First-principles data

According to transition-state theory on HSE06-D3(BJ)//r2SCAN+rVV10 (no better than guessing on published processes), the initial uptake of Si2H6 with no inhibitor on bare Si(100), with buckled dimers (p(2×2)) versus methylated amorphous SiO2 (a model of SiOCH), with 2.8 Si-CH3 and 1.4 OH per nm² (precursor at 10 Pa) (remark: r2SCAN+rVV10 missed its lab check on sticking probabilities; first steps on ideal surfaces, not a film's selectivity; one patch of a glass that a learned potential made; the slab may have a lower form; this approach missed its lab check on selectivity) has a Δlog₁₀(uptake rate) at 400 °C (bare Si minus SiOCH) of 11.5.